Calculated properties

Compound  Symmetry  Theory  Result
Sr3Fe2O5  Immm  r2SCAN  modulus of rigidity 61 GPa; Young's modulus 154 GPa
σ-Ni2P2O7  -  r2SCAN+U+rVV10  ΔHf -2.08 eV atom⁻¹